Calculations on orthorhombic MgCoSnO4 (Imma) with r2SCAN+U and HSE06 yield a ν of the strongest IR band of 418 cm-1, an IR intensity of the most intense mode of 1275 km/mol, a combined IR intensity of all vibrational modes of 3948 km/mol and a highest polar LO phonon frequency of 693 cm-1.
Calculations on cubic spinel zinc thioaluminate (at a temperature of 600 K) with r2SCAN yield a frequency below which phonons contribute 50% of κ_L in 100 nm grains of 83 cm-1 and a frequency below which phonons contribute 90% of κ_L in 100 nm grains of 232 cm-1.
With r2SCAN and r2SCAN+rVV10, we obtain for orthorhombic zinc hypophosphite (Pmma) an ε_inf of 2.69, a vibrational part of the static dielectric constant of 2.50, a refr. index of 1.64, a Δn of 0.010, a R (below E_g) of 0.059 and an electronic part of the polarisability (α_el) of 10.6 Å³ per formula unit.
Calculations on orthorhombic La2AgGaS5 (Cmc2_1) (at a temperature of 300 K) with r2SCAN yield a phonon frequency below which 50% of the heat is carried of 34 cm-1 and a phonon frequency below which 90% of the heat is carried of 139 cm-1.